Calculated properties

We ran r2SCAN + one-dimensional multiphonon theory with HSE06 coupling on a Tc interstitial defect (Tc_i) in diamond cubic silicon in Fd-3m, No. 227 (spin magnetic moments of 1 and 2 μB in charge states 0 and -1, respectively) (remark: other routes probably dominate; such values missed their lab check badly, and real capture can be far faster) and found that its electron capture cross section by direct multiphonon emission at 300 K for the defect in charge state 0 is 8.7e-17 cm².
We ran DD-r2SCAN + one-dimensional multiphonon theory with HSE06 coupling on a vacancy of Ga in InGaZnO4 in P2/m (with its cations ordered, net spin 1 μB at charge 0 and 0 μB at charge -1) (remark: one charge is never the lowest (negative U); the same atoms are lower as another defect; from an extrapolated curve; near or past the s-wave limit, so it only shows fast capture; depends on where the coupling is taken; such values missed their lab check badly, and real capture can be far faster) and found that its direct multiphonon-emission cross section for valence-band hole capture at 300 K, q = -1 is 3.3e-16 cm².
We ran DD-r2SCAN + one-dimensional multiphonon theory with HSE06 coupling on P substituting for Si (PSi) in β-silicon nitride in P6_3/m, No. 176 (spin magnetic moments of 0 and 1 μB in charge states +1 and 0, respectively) (remark: one charge is never the lowest (negative U); the carrier changes its orbital on the way; from an extrapolated curve; near or past the s-wave limit, so it only shows fast capture; such values missed their lab check badly, and real capture can be far faster) and found that its electron capture cross section by direct multiphonon emission at 300 K for the defect in charge state +1 is 7.1e-13 cm².
We ran HSE06 + one-dimensional multiphonon theory on N substituting for O (NO) in m-hafnium oxide (O sublattice position coordinated by 4 Hf atoms, mean separation 2.20 Å, total spin magnetization 1 μB (charge state 0), 0 μB (charge state -1), metastable state of the 0 defect) (remark: one charge is never the lowest (negative U); the host also self-traps holes; from an extrapolated curve; other routes probably dominate; depends on where the coupling is taken; such values missed their lab check badly, and real capture can be far faster) and found that its direct multiphonon-emission cross section for valence-band hole capture at 300 K, q = -1 is 1.8e-15 cm², its direct multiphonon-emission cross section for valence-band hole capture at 150 K, q = -1 is 3e-15 cm², its direct multiphonon-emission cross section for valence-band hole capture at 450 K, q = -1 is 1.4e-15 cm², its nonradiative hole capture coefficient at 300 K, direct multiphonon emission, for a centre initially in charge state -1 is 1.2e-08 cm³/s and its thermal activation energy of σp near 300 K, hole capture by the defect in charge state -1 is -0.02 eV.
When C substituting for O (CO) in monoclinic gallium oxide (O sublattice position coordinated by 3 Ga atoms, mean separation 1.87 Å, total spin magnetization 0 μB (charge state +2), 1 μB (charge state +1), metastable state of the +2 defect) is calculated with r2SCAN + one-dimensional multiphonon theory with HSE06 coupling (remark: one charge is never the lowest (negative U); a lower electronic state was found; other routes probably dominate; depends on where the coupling is taken; such values missed their lab check badly, and real capture can be far faster), the electron capture cross section by direct multiphonon emission at 300 K for the defect in charge state +2 is 5.2e-16 cm².
We ran r2SCAN + one-dimensional multiphonon theory with HSE06 coupling on vanadium substituting for In in c-indium oxide (on In bonded to 6 O at 2.19 Å on average, magnetization 0 μB per cell at charge +2 and 1 μB per cell at charge +1) (remark: other routes probably dominate; such values missed their lab check badly, and real capture can be far faster) and found that its electron capture cross section by direct multiphonon emission at 300 K for the defect in charge state +2 is 4.8e-18 cm².
When a vacancy of O in alpha-quartz SiO2 in P3221 (net spin 0 μB at charge 0 and 1 μB at charge -1) is calculated with r2SCAN + one-dimensional multiphonon theory with HSE06 coupling (remark: the same atoms are lower as another defect; one charge would lose its carrier to a band; from an extrapolated curve; such values missed their lab check badly, and real capture can be far faster), the electron capture cross section by direct multiphonon emission at 300 K for the defect in charge state 0 is 1.2e-24 cm².
We ran r2SCAN + one-dimensional multiphonon theory with HSE06 coupling on Sn on Al's site in wurtzite AlN in P63mc (net spin 1 μB at charge 0 and 0 μB at charge -1) (remark: one charge is never the lowest (negative U); near or past the s-wave limit, so it only shows fast capture; such values missed their lab check badly, and real capture can be far faster) and found that its electron capture cross section by direct multiphonon emission at 300 K for the defect in charge state 0 is 1.8e-13 cm².
When Au substituting for Ga (AuGa) in wurtzite gallium nitride (spin magnetic moments of 1 and 0 μB in charge states -1 and -2, respectively) is calculated with HSE06 + one-dimensional multiphonon theory (remark: depends on where the coupling is taken; such values missed their lab check badly, and real capture can be far faster), the electron capture cross section by direct multiphonon emission at 300 K for the defect in charge state -1 is 3.1e-17 cm², the electron capture cross section by direct multiphonon emission at 150 K for the defect in charge state -1 is 5.6e-18 cm², the electron capture cross section by direct multiphonon emission at 450 K for the defect in charge state -1 is 8.4e-17 cm², the Cn (300 K, direct multiphonon capture, defect charge q = -1 before capture) is 8.1e-10 cm³/s and the activation energy of the electron capture cross-section near 300 K, charge state -1 is 0.06 eV.
When B substituting for C (BC) in 4H-silicon carbide (C_k site, net magnetic moment 1 μB when the charge is 0 and 0 μB when it is -1) is calculated with r2SCAN + one-dimensional multiphonon theory with HSE06 coupling (remark: from an extrapolated curve; near or past the s-wave limit, so it only shows fast capture; such values missed their lab check badly, and real capture can be far faster), the direct multiphonon-emission cross section for valence-band hole capture at 300 K, q = -1 is 4.3e-13 cm².
We ran HSE06 + one-dimensional multiphonon theory on the O self-interstitial (O_i) in α-alumina in R-3c, No. 167 (spin magnetic moments of 0 and 1 μB in charge states 0 and -1, respectively) (remark: one charge is never the lowest (negative U); from an extrapolated curve; other routes probably dominate; such values missed their lab check badly, and real capture can be far faster) and found that its electron capture cross section by direct multiphonon emission at 300 K for the defect in charge state 0 is 6.8e-20 cm², its electron capture cross section by direct multiphonon emission at 150 K for the defect in charge state 0 is 7.4e-20 cm², its electron capture cross section by direct multiphonon emission at 450 K for the defect in charge state 0 is 7.2e-20 cm², its Cn (300 K, direct multiphonon capture, defect charge q = 0 before capture) is 1.3e-12 cm³/s and its activation energy of the electron capture cross-section near 300 K, charge state 0 is 0.00 eV.
When a Ru substitutional (RuC) in diamond (carbon) (spin magnetic moments of 0 and 1 μB in charge states 0 and -1, respectively) is calculated with HISS + one-dimensional multiphonon theory with HSE06 coupling (remark: from an extrapolated curve; such values missed their lab check badly, and real capture can be far faster), the electron capture cross section by direct multiphonon emission at 300 K for the defect in charge state 0 is 4.3e-16 cm².
When an In-on-As antisite defect (InAs) in CuAu-type InGaAs2 (spin magnetic moments of 1 and 0 μB in charge states +1 and 0, respectively) is calculated with r2SCAN + one-dimensional multiphonon theory with HSE06 coupling (remark: other routes probably dominate; such values missed their lab check badly, and real capture can be far faster), the electron capture cross section by direct multiphonon emission at 300 K for the defect in charge state +1 is 2.1e-16 cm².